With G0W0 from r2SCAN + r2SCAN relaxation energies, we obtain for Bi on Zn's site in ZnInGaO4 (R3m) (remark: spin-orbit coupling matters here, and is left out; an unsure finite-size correction; the host's gap may be too narrow; not converged with the cell's size; not checked against measurements) a transition level above valence band (+3/+2) of 0.93 eV. With RPBE ΔSCF on r2SCAN+rVV10 geometries, we obtain for a C atom (bonded to 2 H, C and Ga, and to Ru of the surface; one of 3 alike) of intact adsorbed GaEt3 on bare Ru(0001) (coverage 0.99 per nm²) (remark: not checked against measurements; at best metastable, as a reacted form is lower) a core-level C 1s binding-energy shift (relative to C bonded to 2 H, C and Ga in gaseous GaEt3, after adding the adsorbate-free surface's work function) of -1.03 eV. Calculations on HfO$_{2}$:Y,Nb (12.5 and 12.5 cat%, respectively) in the monoclinic P21/c phase (fully relaxed, single Hf$_{24}$Y$_{4}$Nb$_{4}$O$_{64}$ SQS) with r2SCAN+rVV10 yield an effective coordination number of O of 3.4 and a mean bond length of O of 2.125 Å. With HSE06 on r2SCAN geometries, we obtain for an O atom (bonded to 1 Ga and 2 Zn; 3.97 Å from the defect) at an O vacancy holding two H (charge +2; as one H on metal and a hydroxyl; the missing O was bonded to 3 In and 1 Zn; nearest metals In at 2.0 Å, Zn at 2.1 Å, In at 2.3 Å, In at 2.7 Å and Ga at 3.1 Å) in amorphous In-Ga-Zn oxide (In:Ga:Zn = 4:2:3) (remark: such values missed their lab check; a learned potential made the glass) a quadrupole coupling C_Q of ¹⁷O of 6.09 MHz. Calculations on CH$_{2}$CCH$_{2}$* on Ir(211) with rev-vdW-DF2 yield a zero-point energy change on adsorption of 0.09 eV, a net Bader charge on the adsorbate of -0.25 e, a work function change on adsorption (one adsorbate per 1.09 nm²) of -0.40 eV and a highest harmonic wavenumber of the adsorbate of 3079 cm-1. With DFT-PBEsol, we obtain for the band of the skeletal bend at CH bonded to two C and Hf (mixed with the skeletal bend at Hf bonded to six C and four O; bend of CH bonded to two C and Hf; the higher in wavenumber of 2 such; one mode per cell) at the reacting site after the step O-H* + Hf(MeCp)2Me(OMe) → O-Hf(MeCp)2(OMe)* + CH4 on surface-hydroxylated α-Al$_{2}$O$_{3}$(0001) with bridge-bonded OH at an areal density of 15.3 nm⁻² (cell covering 1.4 square nanometres) (remark: such values missed their lab check in r2SCAN+rVV10; the product may have lower forms) a harmonic wavenumber of 841 cm-1. With ωB97M-V//ωB97X-D3(BJ), we obtain for the reaction CrO$_{2}$Br$_{2}$⁺(g, rearranged) → CrOBr$_{2}$⁺(g) + O(g) (remark: not checked against measurements; unsure, as CCSD(T) disagrees; the double hybrid and the other functionals disagree; spin-contaminated) a dissociation energy at 0 K of 3.13 eV. Calculations on OsO2 (Pa-3) (r2SCAN structure) with r2SCAN + spin-orbit coupling yield a product ρλ of resistivity and mean free path (constant mean free path) of 23.9 ×10⁻¹⁶ Ω m². With PBE0-D3(BJ), we obtain for the gas-phase reaction Ir(iPr-amd)(CO)2 → Ir(CO)2 + iPr-amd (iPr-amd: N,N'-diisopropylacetamidinato) (remark: not checked against measurements; spin-orbit coupling is treated only roughly) a bond dissociation enthalpy at 298 K of 427.3 kJ/mol and a reaction entropy at 298 K and 1 bar of 186 J/(mol K). Calculations on AlH3 adsorbed on Al/Rh-terminated RhAl(110) with rev-vdW-DF2 (remark: this method missed its lab check on binding energies) yield a harmonic free energy of adsorption at 10 Pa (200 °C) of -2.10 eV, a harmonic free energy of adsorption at 10 Pa (300 °C) of -1.88 eV and a harmonic free energy of adsorption at 10 Pa (400 °C) of -1.66 eV. Calculations on the recoil ejection of SiF from the surface of initially bare Si(100), with buckled dimers (p(2×2)), then modified (added HF: 3.4 per nm²) (kick along the outward normal to the group SiF as a whole, which has 3 Si-Si bonds to the surface and whose Si lies 1.51 Å below the highest atom, 1.18 nm² cell at 0 K) with r2SCAN molecular dynamics (remark: not checked against measurements) yield an outward kinetic energy left to the SiF once it has escaped (estimated after a recoil of 8.667 eV) of 0.33 eV and an outward kinetic energy left to the SiF once it has escaped (estimated after a recoil of 9.253 eV) of 1.14 eV. With DFT-HSE06, we obtain for N on O's site next to a vacancy of O in Si2N2O (Cmc21) (charge 0, spin 1/2, about Cs symmetry, nucleus: Si with 1 O at 1.63 Å and 3 N at 1.72 Å, 4.16 Å from the atom with the most spin, mean of 2 alike) (remark: the isotropic part lacks core polarization) an isotropic ²⁹Si hyperfine coupling a of -6.30 MHz and an axial ²⁹Si hyperfine coupling b (A∥ = a + 2b) of -0.82 MHz. With scalar-relativistic MP2, we obtain for a single gas-phase pair of neutral Fe and Xe atoms (lowest potential curve found, separated-atom asymptote set to zero) (remark: not checked against measurements) an interaction energy (1.1 Å apart) of 105.5 eV, an interaction energy (1.3 Å apart) of 47.19 eV, an interaction energy (1.4 Å apart) of 31.26 eV, an interaction energy (1.5 Å apart) of 20.78 eV, an interaction energy (1.6 Å apart) of 13.84 eV and an interaction energy (1.8 Å apart) of 6.502 eV. With transition-state theory on r2SCAN+rVV10, we obtain for the reaction C-H* + RuO4 → C-(RuO4·H)* at a full inhibitor layer of pivalic acid (bound by tBuCOOH + OH* → C5H9O2* + H2O; 0.7 per nm²) on methylated amorphous SiO$_{2}$ with 2.8 Si-CH$_{3}$/nm² and 1.4 OH/nm² (model of SiOCH) (1.45 nm² supercell, gas pressure 10 Pa) (remark: not checked against measurements; one patch of a glass that a learned potential made; the slab may have a lower form; with estimated vibrations) a log10 of the prefactor of the reaction from the adsorbed state in s⁻¹ (250 °C) of 11.7 and a log10 of the rate constant of the reaction from the adsorbed state in s⁻¹ (250 °C) of -1.9. With rev-vdW-DF2//r2SCAN+rVV10, we obtain for the reaction MoCl5 → MoCl4* + Cl* at a full inhibitor layer of hexafluoroacetylacetone (enol) (bound by Hhfac → C5HO2F6* + ½ H2; 2.0 per nm²), less one molecule per cell, on bare tungsten(110) (cell footprint 1.48 nm²) (remark: not checked against measurements) a reaction energy (from the separated reactants to the adsorbed products) of -5.71 eV. Calculations on the abstraction NbI$_{5}$(g) + H(g) → NbI$_{4}$(g) + HI(g) with PW6B95-D3(BJ)//ωB97X-D3(BJ) (remark: the same calculation in ωB97M-V missed its lab check on transition metals' reaction enthalpies) yield a reaction enthalpy at 298 K of -160.2 kJ/mol. Calculations on 2H-WSe$_{2}$ (space group P63/mmc) with V replacing 3.12% of the W atoms (5.0×10²⁰ cm⁻³) (neutral dopants periodically arranged in the layered bulk, cell fixed to the undoped r2SCAN+rVV10 one, spin-orbit interaction omitted) with TASK on r2SCAN+rVV10 geometries (remark: not checked against measurements) yield a mean energy of the V d level in the conduction band (above the valence band edge) of 1.87 eV, a bottom of the V d level in the conduction band (above the valence band edge) of 1.63 eV, a top of the V d level in the conduction band (above the valence band edge) of 2.03 eV, a filling of the V d level in the conduction band of 0.0 % and a share on V of the V d level in the conduction band of 31 %. With r2SCAN-D4//ωB97X-D3(BJ), we obtain for the gas-phase protolysis RhCl3 + N2H4 → Rh(NH2NH)Cl2 + HCl (remark: the same calculation in ωB97M-V missed its lab check on activation energies; the saddle lies below the separated products; a ground state's spin is unsure) an activation enthalpy at 298 K (from separated reactants, singlet path) of -162.4 kJ/mol. With ωB97X-D3(BJ), we obtain for gaseous Ru(CO)4(N2)⁻ (doublet, in loosely held pieces, anion of: tetracarbonyl(dinitrogen)ruthenium) a shortest Ru-C distance of 1.857 Å. With r2SCAN ΔSCF on r2SCAN+rVV10 geometries, we obtain for a C atom (bonded to 3 H and N; one of 6 alike) of gaseous (cyclopentadienyl)tris(dimethylamido)hafnium (HfCp(NMe2)3) (free gas-phase molecule) (remark: its lab check passed, but lacked some of these elements) a core-level C 1s binding energy (from the vacuum level, calibrated to one measured line) of 290.74 eV, a core-level C 1s binding-energy shift (relative to C bonded to 4 H in gaseous CH4) of -0.10 eV, an initial-state part of the C 1s shift (relative to C bonded to 4 H in gaseous CH4) of 0.88 eV and a final-state (screening) part of the C 1s shift (relative to C bonded to 4 H in gaseous CH4) of -0.98 eV. Calculations on a H-for-C substitution in β-silicon carbide (charge state +1, H relaxed off-center, resembling an interstitial–vacancy pair, free-carrier scattering neglected) with r2SCAN + T-matrix and Boltzmann transport (remark: this method missed its lab check on dopants that give free carriers; the defect's scattering is probably a little low; may not be converged in the phonon mesh; rough, as it's largely extrapolated to long waves) yield a lattice thermal conductivity at 300 K (1e21 defects/cm³) of 65.0 W/(m K). With DFT-HSE06, we obtain for Zn-Si co-doped wurtzite GaN with 8.33% Zn and 8.33% Si on the cation sites (fully relaxed, single Ga$_{40}$Zn$_{4}$Si$_{4}$N$_{48}$ SQS) (remark: this method missed its lab check) a computed band gap (counting any defect levels) of 2.9 eV. Calculations on an O atom (neighbours Ga at 1.79 Å (which has 3 O), Zn at 1.91 Å (4 O), Zn at 2.07 Å (4 O); 1.72 Å from the defect) at an O vacancy holding one H (charge 0; as H on metal; the missing O was bonded to 2 Ga and 1 Zn; nearest metals Zn at 1.6 Å, Ga at 1.9 Å, Ga at 2.2 Å, Zn at 3.3 Å and Zn at 3.6 Å) in a-GaZnO (Ga:Zn = 2:1) with LAK on r2SCAN geometries (remark: not checked against measurements; a learned potential made the glass; this form is never the stable one in HSE06) yield an isotropic ¹⁷O hyperfine coupling of -34.9 MHz, a principal ¹⁷O hyperfine value (smallest in size) of -15.9 MHz, a principal ¹⁷O hyperfine value (middle in size) of -16.7 MHz and a principal ¹⁷O hyperfine value (largest in size) of -72.2 MHz. With DFT-r2SCAN, we obtain for boron trapped by the silicon vacancy in rhodium silicide (Pnma) (B coordinated by 6 Rh and 2 Si) a Bader charge of B of -0.02 e and a Bader volume of B of 9.0 Å³. Calculations on a substitutional Se dopant in diamond (carbon) (+2 charge state, 1 × 10²⁰ defects per cm³, excluding phonon scattering by free carriers) with PBEsol (partly with r2SCAN force constants) + T-matrix and Boltzmann transport (remark: the same calculation in r2SCAN missed its lab check on dopants that give free carriers; from a small supercell, whose images affect the defect strongly) yield a lattice thermal conductivity at 300 K (free paths limited by boundaries to 20 nm) of 65.0 W/(m K), a lattice thermal conductivity at 300 K (free paths limited by boundaries to 100 nm) of 176 W/(m K) and a lattice thermal conductivity at 300 K (free paths limited by boundaries to 1000 nm) of 330 W/(m K). Calculations on wurtzite Al0.67Sc0.33N with Gd on 12.5% of the cation sites (stress-free, one quasi-random Al26Sc16Gd6N48 cell) with r2SCAN+rVV10 yield a longitudinal sound speed along c at open circuit of 7.57 km/s. With binary-encounter-Bethe (BEB) theory on Hartree-Fock orbitals with an ωB97M-V threshold, we obtain for gaseous HfCl3(O2CH) (name: trichloro(formato)hafnium) (remark: not checked against measurements; Hartree-Fock's electronic state may differ from DFT's) an electron-impact ionization rate coefficient (Maxwellian electrons, kT = 2 eV) of 1.7e-16 m³/s, an electron-impact ionization rate coefficient (Maxwellian electrons, kT = 3 eV) of 2e-15 m³/s, an electron-impact ionization rate coefficient (Maxwellian electrons, kT = 5 eV) of 1.6e-14 m³/s and an electron-impact ionization rate coefficient (Maxwellian electrons, kT = 10 eV) of 9.8e-14 m³/s. With r2SCAN+rVV10, we obtain for a top In atom (originally bonded to 3 O and 3 F) carrying 2 C2H5 (the surface has 2 F fewer) on fluorinated bixbyite In2O3(111), with 3.4 F per nm² (1.78 nm² cell) (remark: a state may be metastable) a Bader charge of the In atom of 1.39 e, a total Bader charge of the ligands of -0.65 e, an outward displacement of the In atom of 3.12 Å, a length of the In atom's shortest bond to the surface of 2.19 Å and a number of the In atom's remaining bonds to the surface of 2. Calculations on a single gas-phase pair of neutral Ba and Os atoms (lowest electronic state found, classical scattering, repulsive part of the potential, vs. center-of-mass energy) with scalar-relativistic PBE0 (remark: not checked against measurements) yield a momentum-transfer cross section (at 100 eV) of 5.53 Å², a momentum-transfer cross section (at 300 eV) of 3.76 Å², a momentum-transfer cross section (at 1000 eV) of 2.22 Å² and a momentum-transfer cross section (at 3000 eV) of 1.25 Å². With scalar-relativistic CCSD(T), we obtain for an isolated pair of neutral Mn and Ta atoms (lowest electronic state found, head-on collision, by centre-of-mass energy) (remark: not checked against measurements; lacks spin-orbit coupling, which matters here; less sure, as one determinant describes the pair poorly) a distance of closest approach (at 1 eV) of 1.620 Å, a distance of closest approach (at 10 eV) of 1.401 Å, a distance of closest approach (at 30 eV) of 1.240 Å and a distance of closest approach (at 100 eV) of 1.031 Å. Calculations on one Kr atom in amorphous SiBCN with 8 at.% H (Si$_{28}$B$_{24}$N$_{54}$C$_{8}$H$_{10}$ model) with transition-state theory on PBE0-D3(BJ) on r2SCAN+rVV10 geometries (remark: not checked against measurements; the glass is a bond-switching model; may hold only below about 10^5 Pa; uncertain by an order of magnitude or more; a real film may be far more permeable) yield a log10 of the permeability in mol/(m s Pa) (dilute gas, 25 °C, median over 5 cells) of -49.1. Calculations on the gas-phase dissociation Ge(OMe)4⁻ → Ge(OMe)3 + OCH3⁻ with ωB97M-V//ωB97X-D3(BJ) (remark: not checked against measurements) yield a dissociation energy at 0 K of 2.35 eV.